{"formula": "AlSi₃C₃N", "sg": "Pmn2₁", "case": "carriers: holes", "xc": "DFT-HSE06", "hole mass in HSE06, in the lightest direction [mₑ]": 0.33, "assured density-of-states mass of the holes in HSE06 [mₑ]": 1.01, "complexity factor of the holes in HSE06": 1.8, "assured complexity factor of the holes in HSE06": 1.8, "least vertical distance from the holes' band to the next, near its edge, in HSE06 [eV]": 0.03}
{"formula": "MgZn₂Be₃Te₆", "sg": "I-42d", "case": "carriers: holes", "xc": "DFT-HSE06", "hole mass in HSE06, in the lightest direction [mₑ]": 0.48, "hole mass in HSE06, in the heaviest direction [mₑ]": 0.48, "assured density-of-states mass of the holes in HSE06 [mₑ]": 0.75, "complexity factor of the holes in HSE06": 2.0, "assured complexity factor of the holes in HSE06": 2.0, "least vertical distance from the holes' band to the next, near its edge, in HSE06 [eV]": 0.00}
{"formula": "ZnGa2P4H4", "sg": "I-4", "case": "carriers: holes", "xc": "DFT-HSE06", "hole mass in HSE06, in the lightest direction [mₑ]": 0.63, "hole mass in HSE06, in the heaviest direction [mₑ]": 0.73, "assured density-of-states mass of the holes in HSE06 [mₑ]": 0.96, "complexity factor of the holes in HSE06": 1.7, "assured complexity factor of the holes in HSE06": 1.7, "least vertical distance from the holes' band to the next, near its edge, in HSE06 [eV]": 0.04}
{"formula": "MgCd2Te3", "sg": "Cmc21", "case": "carriers: holes", "xc": "DFT-HSE06", "hole mass in HSE06, in the lightest direction [mₑ]": 0.64, "hole mass in HSE06, in the heaviest direction [mₑ]": 1.01, "assured density-of-states mass of the holes in HSE06 [mₑ]": 0.69, "complexity factor of the holes in HSE06": 0.9, "assured complexity factor of the holes in HSE06": 0.9, "least vertical distance from the holes' band to the next, near its edge, in HSE06 [eV]": 0.04}
{"formula": "Al₃Si₂As₃", "sg": "Pmn2₁", "case": "carriers: holes", "xc": "DFT-HSE06", "hole mass in HSE06, in the lightest direction [mₑ]": 0.47, "hole mass in HSE06, in the heaviest direction [mₑ]": 0.64, "assured density-of-states mass of the holes in HSE06 [mₑ]": 0.81, "complexity factor of the holes in HSE06": 1.7, "assured complexity factor of the holes in HSE06": 1.7, "least vertical distance from the holes' band to the next, near its edge, in HSE06 [eV]": 0.02}
{"formula": "RbLiSe", "sg": "P4/nmm", "case": "carriers: holes", "xc": "DFT-HSE06", "hole mass in HSE06, in the lightest direction [mₑ]": 0.74, "hole mass in HSE06, in the heaviest direction [mₑ]": 6.54, "density-of-states mass of the holes in HSE06 [mₑ]": 1.29, "assured density-of-states mass of the holes in HSE06 [mₑ]": 1.29, "complexity factor of the holes in HSE06": 1.4, "assured complexity factor of the holes in HSE06": 1.4}
{"formula": "Mg₃ZnBeTe₅", "sg": "P2₁", "case": "carriers: holes", "xc": "DFT-HSE06", "hole mass in HSE06, in the lightest direction [mₑ]": 0.67, "hole mass in HSE06, in the heaviest direction [mₑ]": 0.94, "assured density-of-states mass of the holes in HSE06 [mₑ]": 0.80, "complexity factor of the holes in HSE06": 1.0, "assured complexity factor of the holes in HSE06": 1.0, "least vertical distance from the holes' band to the next, near its edge, in HSE06 [eV]": 0.02}
{"formula": "CaBePF", "sg": "R-3m", "case": "carriers: holes", "xc": "DFT-HSE06", "hole mass in HSE06, in the lightest direction [mₑ]": 0.54, "assured density-of-states mass of the holes in HSE06 [mₑ]": 1.67, "complexity factor of the holes in HSE06": 3.0, "assured complexity factor of the holes in HSE06": 3.0, "least vertical distance from the holes' band to the next, near its edge, in HSE06 [eV]": 0.04}
{"formula": "Mg4InPTe4", "sg": "Imm2", "case": "carriers: holes", "xc": "DFT-HSE06", "hole mass in HSE06, in the lightest direction [mₑ]": 0.45, "hole mass in HSE06, in the heaviest direction [mₑ]": 1.51, "assured density-of-states mass of the holes in HSE06 [mₑ]": 0.76, "complexity factor of the holes in HSE06": 1.0, "assured complexity factor of the holes in HSE06": 1.0, "least vertical distance from the holes' band to the next, near its edge, in HSE06 [eV]": 0.03}
{"formula": "Ca₃Al₂As₂P₂", "sg": "C2/c", "case": "carriers: holes", "xc": "DFT-HSE06", "hole mass in HSE06, in the lightest direction [mₑ]": 0.20, "hole mass in HSE06, in the heaviest direction [mₑ]": 0.83, "assured density-of-states mass of the holes in HSE06 [mₑ]": 0.43, "complexity factor of the holes in HSE06": 1.2, "assured complexity factor of the holes in HSE06": 1.2, "least vertical distance from the holes' band to the next, near its edge, in HSE06 [eV]": 0.35}
{"formula": "CdAl₂P₄H₄", "sg": "I-4", "case": "carriers: holes", "xc": "DFT-HSE06", "hole mass in HSE06, in the lightest direction [mₑ]": 0.93, "hole mass in HSE06, in the heaviest direction [mₑ]": 0.95, "assured density-of-states mass of the holes in HSE06 [mₑ]": 1.35, "complexity factor of the holes in HSE06": 1.7, "assured complexity factor of the holes in HSE06": 1.7, "least vertical distance from the holes' band to the next, near its edge, in HSE06 [eV]": 0.04}
{"formula": "Ag₂BeSiSe₄", "sg": "Pc", "case": "carriers: holes", "xc": "DFT-HSE06", "hole mass in HSE06, in the lightest direction [mₑ]": 0.31, "hole mass in HSE06, in the heaviest direction [mₑ]": 1.38, "assured density-of-states mass of the holes in HSE06 [mₑ]": 0.75, "complexity factor of the holes in HSE06": 1.3, "assured complexity factor of the holes in HSE06": 1.3, "least vertical distance from the holes' band to the next, near its edge, in HSE06 [eV]": 0.07}
{"formula": "Sr₁₅SnW₈O₄₀", "sg": "P1", "case": "carriers: both", "xc": "DFT-HSE06", "hole mass in HSE06, in the lightest direction [mₑ]": 21.08, "assured density-of-states mass of the holes in HSE06 [mₑ]": 7.19, "complexity factor of the holes in HSE06": 0.2, "assured complexity factor of the holes in HSE06": 0.2, "least vertical distance from the holes' band to the next, near its edge, in HSE06 [eV]": 1.27}
{"formula": "Ag₂BeSiS₄", "sg": "Pc", "case": "carriers: holes", "xc": "DFT-HSE06", "hole mass in HSE06, in the lightest direction [mₑ]": 0.97, "hole mass in HSE06, in the heaviest direction [mₑ]": 2.70, "assured density-of-states mass of the holes in HSE06 [mₑ]": 1.64, "complexity factor of the holes in HSE06": 2.9, "assured complexity factor of the holes in HSE06": 1.5, "least vertical distance from the holes' band to the next, near its edge, in HSE06 [eV]": 0.02}
{"formula": "MgCdBe₂Te₄", "sg": "Pc", "case": "carriers: holes", "xc": "DFT-HSE06", "hole mass in HSE06, in the lightest direction [mₑ]": 0.39, "hole mass in HSE06, in the heaviest direction [mₑ]": 1.00, "assured density-of-states mass of the holes in HSE06 [mₑ]": 0.52, "complexity factor of the holes in HSE06": 0.9, "assured complexity factor of the holes in HSE06": 0.9, "least vertical distance from the holes' band to the next, near its edge, in HSE06 [eV]": 0.05}
{"formula": "Zn4Be6Ge3Si7N20", "sg": "Pm", "case": "carriers: holes", "xc": "DFT-HSE06", "hole mass in HSE06, in the lightest direction [mₑ]": 0.49, "density-of-states mass of the holes in HSE06 [mₑ]": 1.54, "assured density-of-states mass of the holes in HSE06 [mₑ]": 1.54, "complexity factor of the holes in HSE06": 1.4, "assured complexity factor of the holes in HSE06": 1.4, "least vertical distance from the holes' band to the next, near its edge, in HSE06 [eV]": 0.08}